[DFT (LDA)] UPtAl (P-62m), (10-10) surface, 11.9 Å film: DOS within ~0.2 eV of E_F = 2.319 states/eV per atom, spin polarization near E_F = 67.36 %, maximum local spin moment = 2.154 Bohr magnetons
[hybrid DFT (HSE06)] MnFe2F8 (I-42m), (101) surface, 8.7 Å film (remark: not the ground state): specific surface energy = 0.4 J m-2
[DFT (r2SCAN)] SrCa2Zn2Ga2 (R-3m), (11-20) surface, 9.0 Å film: DOS within ~0.2 eV of E_F = 0.368 states/eV per atom
[r2SCAN+D4] In3GaN2As2 (Cm, no. 8) (remark: doubtful: it includes the strain energy of another functional's geometry): formation enthalpy = -0.2 eV per atom